First-principles data

aqueous oxidation of the Si-Si bond of SiF-Si at a corner of a ten-atom cage cut from silicon and capped with H, as on a (111) face (a cluster model of silicon) by peracetic acid, stepwise oxidative pathway, 1 M etchant, 3 added explicit waters / LC-ωPBE-D3(BJ)/SMD//B3LYP-D4 (remark: this method missed its lab check) / Gibbs energy barrier at 25 °C (largest rise from the reactants or any minimum reached first) 104.0 kJ/mol / log10 of the Eyring rate per bond in s⁻¹ (25 °C, 1 mol/L of etchant) -5.4
hydrolytic Si–Si scission of SiH(GeH₃)₂-SiH₃, a cluster model for SiGe, in water, model with 3 extra explicit waters, reacting directly in pure water without forming an adduct / r2SCAN-D4/SMD//B3LYP-D4 (remark: this method missed its lab check) / Gibbs energy barrier at 25 °C (largest rise from the reactants or any minimum reached first) 144.0 kJ/mol / log10 of the Eyring rate per bond in s⁻¹ (25 °C, in pure water) -12.4
HF-mediated Si–N bond cleavage in the SiF₃-NH₂ cluster model of SiN_x in water, 3 additional explicit H₂O, etchant at 1 mol L⁻¹, alternative pathway (associative) rather than the lowest found / LC-ωPBE-D3(BJ)/SMD//B3LYP-D4 (remark: this method missed its lab check; a structure keeps a stray imaginary mode; ωB97M-V's Si-N barriers are far below those from measured etch rates) / Gibbs energy barrier at 25 °C (largest rise from the reactants or any minimum reached first) 76.9 kJ/mol
the aqueous cleavage of the Si-Cl bond of Si(OH)3-Cl by HF, 3 further explicit waters, etchant at 1 mol/L, an alternative to the lowest path found, associative path / r2SCAN-D4/SMD//B3LYP-D4 (remark: this method missed its lab check) / Gibbs energy barrier at 25 °C (largest rise from the reactants or any minimum reached first) 42.7 kJ/mol
HF-mediated Si–N bond cleavage in the Si(NH₂)₂F-NH₂ cluster model of SiN_x in water, associative pathway, 3 additional explicit waters, etchant concentration 1 mol/L / ωB97M-V/SMD//B3LYP-D4 (remark: this method missed its lab check; ωB97M-V's Si-N barriers are far below those from measured etch rates) / Gibbs energy barrier at 25 °C (largest rise from the reactants or any minimum reached first) 23.7 kJ/mol / log10 of the Eyring rate per bond in s⁻¹ (25 °C, 1 mol/L of etchant) 8.6
Ga–As bond oxidation in Ga(OH)₂(H₂O)-AsH₂ (GaAs model cluster) by aqueous HO₂⁻, stepwise oxidative pathway, 1 M etchant, 3 added explicit waters / LC-ωPBE-D3(BJ)/SMD//B3LYP-D4 (remark: this method missed its lab check; leaves out a competing branch in which the oxidant splits; B3LYP-D4 and ωB97M-V disagree, so the saddle may be misplaced; the metal has fewer neighbors than in many solids, so may react far more easily than its film; the metal may hold too few waters; ωB97M-V's barriers on metals are below measured ones) / Gibbs energy barrier at 25 °C (largest rise from the reactants or any minimum reached first) 116.8 kJ/mol / log10 of the Eyring rate per bond in s⁻¹ (25 °C, 1 mol/L of etchant) -7.7
aqueous cleavage of the Si-O bond of SiH2(SiH3)-OH (a cluster model of silicon) by HF with H3O⁺, explicit solvation by 3 extra waters, 1 molar etchant in preassociated form, associative channel / PBE0-D3(BJ)/SMD//B3LYP-D4 (remark: this method missed its lab check) / Gibbs energy barrier at 25 °C (largest rise from the reactants or any minimum reached first) 46.8 kJ/mol / log10 of the Eyring rate per bond in s⁻¹ (25 °C, 1 mol/L of preassociated etchant) 4.6
wet-etch step in which aqueous OH⁻ breaks the Ga-As bond of the GaAs cluster model Ga(OH)₂(H₂O)-AsH₂, 2 further explicit waters, etchant at 1 mol/L, an alternative to the lowest path found, hydrolysis / ωB97M-V/C-PCM//B3LYP-D4 (remark: this method missed its lab check; the metal has fewer neighbors than in many solids, so may react far more easily than its film; the metal may hold too few waters; ωB97M-V's barriers on metals are below measured ones) / Gibbs energy barrier at 25 °C (largest rise from the reactants or any minimum reached first) 150.1 kJ/mol
H₂SO₄-mediated Si–N bond cleavage in the Si(NH₂)₂F-NHSiH₃ cluster model of SiN_x in water, 3 further explicit waters, etchant at 1 mol/L, its parts already together, a second alternative to the lowest path found, associative path / ωB97M-V/C-PCM//B3LYP-D4 (remark: this method missed its lab check; the vibrations don't confirm a saddle; ωB97M-V's Si-N barriers are far below those from measured etch rates) / Gibbs energy barrier at 25 °C (largest rise from the reactants or any minimum reached first) 47.3 kJ/mol
H₃PO₄ attack on cluster-modeled low-k organosilicate (Si(CH₃)(OH)₂-OSiH₃) in water with Si-O bond rupture, associative pathway, 3 additional explicit waters, etchant concentration 1 mol/L / r2SCAN-D4/SMD//B3LYP-D4 (remark: this method missed its lab check) / Gibbs energy barrier at 25 °C (largest rise from the reactants or any minimum reached first) 75.2 kJ/mol / log10 of the Eyring rate per bond in s⁻¹ (25 °C, 1 mol/L of etchant) -0.4
aqueous-phase reaction GeH(GeH₃)(SiH₃)-GeH₃ + OH⁻ (Ge–Ge cleavage, SiGe cluster model), with 3 extra water molecules treated explicitly, 1 mol L⁻¹ etchant, direct pathway involving no adduct / ωB97M-V/C-PCM//B3LYP-D4 (remark: this method missed its lab check; ωB97M-V's barriers for Ge and SiGe are far above those from measured etch rates) / Gibbs energy barrier at 25 °C (largest rise from the reactants or any minimum reached first) 107.1 kJ/mol / log10 of the Eyring rate per bond in s⁻¹ (25 °C, 1 mol/L of etchant) -6.0
aq. H₂O₂ oxidation of Al(OH)₂(H₂O)-SbH₂ (Al-Sb bond, AlSb cluster model), stepwise oxidative pathway, 1 M etchant, 3 added explicit waters / ωB97M-V/SMD//B3LYP-D4 (remark: this method missed its lab check; the metal has fewer neighbors than in many solids, so may react far more easily than its film; the metal may hold too few waters; ωB97M-V's barriers on metals are below measured ones) / Gibbs energy barrier at 25 °C (largest rise from the reactants or any minimum reached first) 47.6 kJ/mol / log10 of the Eyring rate per bond in s⁻¹ (25 °C, 1 mol/L of etchant) 4.4
aqueous cleavage of the Si-N bond of Si(OPO(OH)2)(OH)2-NHSiH3 (a cluster model of nitride in phosphoric acid) by acid hydrolysis with H3O⁺, associative pathway, 3 additional explicit waters, etchant concentration 1 mol/L / ωB97M-V/SMD//B3LYP-D4 (remark: this method missed its lab check; ωB97M-V's Si-N barriers are far below those from measured etch rates) / Gibbs energy barrier at 25 °C (largest rise from the reactants or any minimum reached first) 22.9 kJ/mol / log10 of the Eyring rate per bond in s⁻¹ (25 °C, 1 mol/L of etchant) 8.8 / log10 of the second-order Eyring rate constant per bond in L mol⁻¹ s⁻¹ (25 °C, dilute limit) 8.8
cleavage of the Sc–O bond by aqueous F⁻ in the ScF₂(H₂O)-OSc(OH)₂(H₂O) cluster model of Sc₂O₃, 3 additional explicit waters, etchant concentration 1 mol L⁻¹, via initial coordination of the entering ligand to the metal, not the lowest route located / r2SCAN-D4/SMD//B3LYP-D4 (remark: this method missed its lab check; the metal has fewer neighbors than in many solids, so may react far more easily than its film; the metal may hold too few waters; ωB97M-V's barriers on metals are below measured ones; forms with a further bridge, which can be much lower, were left out) / Gibbs energy barrier at 25 °C (largest rise from the reactants or any minimum reached first) 48.5 kJ/mol
wet-chemical Si-Si bond oxidation by aqueous peracetic acid in a Si(OH)₂F-SiH₃ cluster representing silicon, stepwise oxidative pathway, 1 M etchant, 3 added explicit waters / ωB97M-V/C-PCM//B3LYP-D4 (remark: this method missed its lab check) / Gibbs energy barrier at 25 °C (largest rise from the reactants or any minimum reached first) 70.1 kJ/mol / log10 of the Eyring rate per bond in s⁻¹ (25 °C, 1 mol/L of etchant) 0.5
wet-chemical scission of the organosilicate low-k model compound Si(OH)₃–CH₃ at its Si–C bond by OH⁻ plus N(CH₃)₄⁺ in aqueous medium, explicit solvation by 3 extra waters, 1 molar etchant in preassociated form, associative channel / r2SCAN-D4/SMD//B3LYP-D4 (remark: this method missed its lab check; B3LYP-D4 and ωB97M-V disagree, so the saddle may be misplaced) / Gibbs energy barrier at 25 °C (largest rise from the reactants or any minimum reached first) 131.4 kJ/mol / log10 of the Eyring rate per bond in s⁻¹ (25 °C, 1 mol/L of preassociated etchant) -10.2
the aqueous cleavage of the Ge-Si bond of Ge(OH)3-SiH3 (a cluster model of SiGe) by OH⁻, 3 further explicit waters, etchant at 1 mol/L, associative path / PBE0-D3(BJ)/SMD//B3LYP-D4 (remark: this method missed its lab check; ωB97M-V's barriers for Ge and SiGe are far above those from measured etch rates) / Gibbs energy barrier at 25 °C (largest rise from the reactants or any minimum reached first) 78.0 kJ/mol / log10 of the Eyring rate per bond in s⁻¹ (25 °C, 1 mol/L of etchant) -0.9
hydrolysis of the Si–H bond of Si(OH)₃-H in water, in pure water, 3 extra waters treated explicitly, associative pathway other than the most favorable one found / PBE0-D3(BJ)/SMD//B3LYP-D4 (remark: this method missed its lab check) / Gibbs energy barrier at 25 °C (largest rise from the reactants or any minimum reached first) 99.4 kJ/mol
HF₂⁻-induced Si–O scission of Si(NH₂)₂(OH)-OSiH₃ (SiON cluster model) in water, associative pathway, 3 additional explicit waters, etchant concentration 1 mol/L / ωB97M-V/C-PCM//B3LYP-D4 (remark: this method missed its lab check; probably overstates the barrier, as another protonated group would leave first) / Gibbs energy barrier at 25 °C (largest rise from the reactants or any minimum reached first) 71.9 kJ/mol / log10 of the Eyring rate per bond in s⁻¹ (25 °C, 1 mol/L of etchant) 0.2
aqueous-phase Si–O bond scission by HF + H₃O⁺ in the SiO₂ model cluster Si(OSiH₃)₂(OH)-OH, 3 additional explicit water molecules, 1 M preassociated etchant, alternative associative pathway, not the lowest path found / LC-ωPBE-D3(BJ)/SMD//B3LYP-D4 (remark: this method missed its lab check) / Gibbs energy barrier at 25 °C (largest rise from the reactants or any minimum reached first) 74.6 kJ/mol
aqueous Si–Si hydrolysis of the silicon model cluster SiH₂(OH)–SiH₂SiH₃, model with 3 extra explicit waters, reacting directly in pure water without forming an adduct / LC-ωPBE-D3(BJ)/SMD//B3LYP-D4 (remark: this method missed its lab check) / Gibbs energy barrier at 25 °C (largest rise from the reactants or any minimum reached first) 109.4 kJ/mol / log10 of the Eyring rate per bond in s⁻¹ (25 °C, in pure water) -6.4
reaction of H₃PO₄ with Si(NH₂)₃–N(CH₃)₂ (model compound for SiCN) that cleaves the Si–N linkage in aqueous solution, associative pathway, 3 additional explicit waters, etchant concentration 1 mol/L / ωB97M-V/C-PCM//B3LYP-D4 (remark: this method missed its lab check; probably overstates the barrier, as another protonated group would leave first; ωB97M-V's Si-N barriers are far below those from measured etch rates) / Gibbs energy barrier at 25 °C (largest rise from the reactants or any minimum reached first) 47.5 kJ/mol / log10 of the Eyring rate per bond in s⁻¹ (25 °C, 1 mol/L of etchant) 4.5
the aqueous cleavage of the Si-Si bond of SiH3-SiH3 (a cluster model of silicon) by F⁻ with NH4⁺, 3 further explicit waters, etchant at 1 mol/L, its parts already together, a second alternative to the lowest path found, associative path / LC-ωPBE-D3(BJ)/SMD//B3LYP-D4 (remark: this method missed its lab check) / Gibbs energy barrier at 25 °C (largest rise from the reactants or any minimum reached first) 117.1 kJ/mol
aqueous cleavage of the Si-B bond of Si(OH)3-BH3⁻ (a cluster model of boron-doped silicon) by OH⁻, 3 additional explicit water molecules, 1 M etchant, dissociative pathway / PBE0-D3(BJ)/SMD//B3LYP-D4 (remark: this method missed its lab check; continuum solvation is poor at so high a charge) / Gibbs energy barrier at 25 °C (largest rise from the reactants or any minimum reached first) 125.6 kJ/mol / log10 of the Eyring rate per bond in s⁻¹ (25 °C, 1 mol/L of etchant) -9.2
attack of aqueous F⁻ that breaks the Ge–Ge bond of the SiGe cluster model GeH(GeH₃)(SiH₃)-GeH₃, with 3 extra water molecules treated explicitly, 1 mol L⁻¹ etchant, direct pathway involving no adduct / r2SCAN-D4/SMD//B3LYP-D4 (remark: this method missed its lab check; ωB97M-V's barriers for Ge and SiGe are far above those from measured etch rates) / Gibbs energy barrier at 25 °C (largest rise from the reactants or any minimum reached first) 153.7 kJ/mol / log10 of the Eyring rate per bond in s⁻¹ (25 °C, 1 mol/L of etchant) -14.1
hydrolysis of the Si–Cl bond of Si(OH)₃-Cl in water, 3 additional explicit water molecules, pure water, direct pathway without an adduct, not the lowest path found / LC-ωPBE-D3(BJ)/SMD//B3LYP-D4 (remark: this method missed its lab check) / Gibbs energy barrier at 25 °C (largest rise from the reactants or any minimum reached first) 46.9 kJ/mol
Ge–Ge bond cleavage by water in the Ge cluster model GeH₂(OH)-GeH₃ in the aqueous phase, model with 3 extra explicit waters, reacting directly in pure water without forming an adduct / r2SCAN-D4/SMD//B3LYP-D4 (remark: this method missed its lab check; ωB97M-V's barriers for Ge and SiGe are far above those from measured etch rates) / Gibbs energy barrier at 25 °C (largest rise from the reactants or any minimum reached first) 137.9 kJ/mol / log10 of the Eyring rate per bond in s⁻¹ (25 °C, in pure water) -11.4
the aqueous cleavage of the Si-O bond of Si(CH3)3-OSi(OH)3 (a cluster model of a silylated oxide or low-k film) by H3PO4, 3 further explicit waters, etchant at 1 mol/L, direct path with no adduct / ωB97M-V/C-PCM//B3LYP-D4 (remark: this method missed its lab check) / Gibbs energy barrier at 25 °C (largest rise from the reactants or any minimum reached first) 108.1 kJ/mol / log10 of the Eyring rate per bond in s⁻¹ (25 °C, 1 mol/L of etchant) -6.1
the aqueous oxidation of the Si-Si bond of SiH(SiH3)2-SiH3 (a cluster model of silicon) by H2O2 with HF, 3 further explicit waters, etchant at 1 mol/L, its parts already together, an alternative to the lowest path found, one-step oxidation / r2SCAN-D4/SMD//B3LYP-D4 (remark: this method missed its lab check) / Gibbs energy barrier at 25 °C (largest rise from the reactants or any minimum reached first) 85.0 kJ/mol
aqueous reaction between the HF₂⁻ anion and Si(CH₂SiH₃)F₂-CH₂SiH₃ (a cluster analogue of SiC or SiCO) that breaks the Si–C linkage, associative pathway, 3 additional explicit waters, etchant concentration 1 mol/L / ωB97M-V/SMD//B3LYP-D4 (remark: this method missed its lab check) / Gibbs energy barrier at 25 °C (largest rise from the reactants or any minimum reached first) 137.4 kJ/mol / log10 of the Eyring rate per bond in s⁻¹ (25 °C, 1 mol/L of etchant) -11.3 / log10 of the second-order Eyring rate constant per bond in L mol⁻¹ s⁻¹ (25 °C, dilute limit) -11.3
aqueous-phase peracetic acid oxidation of the Si-Ge bond in a SiH₂(OH)-Ge(SiH₃)₃ cluster representing SiGe, microsolvated by 3 additional waters, etchant at 1 mol L⁻¹, alternative to the lowest-energy path found, oxidation in a single step / PBE0-D3(BJ)/SMD//B3LYP-D4 (remark: this method missed its lab check; ωB97M-V's barriers for Ge and SiGe are far above those from measured etch rates) / Gibbs energy barrier at 25 °C (largest rise from the reactants or any minimum reached first) 95.2 kJ/mol
aqueous cleavage of the Si-N bond of Si(OH)2-NH in the ring Si(OH)2NH(SiH2NH)2 (a cluster model of silicon nitride) by HF with H3O⁺, 3 additional explicit water molecules, 1 M preassociated etchant, alternative associative pathway, not the lowest path found / LC-ωPBE-D3(BJ)/SMD//B3LYP-D4 (remark: this method missed its lab check; rough, as a constrained structure stands in for a saddle; ωB97M-V's Si-N barriers are far below those from measured etch rates) / Gibbs energy barrier at 25 °C (largest rise from the reactants or any minimum reached first) 23.3 kJ/mol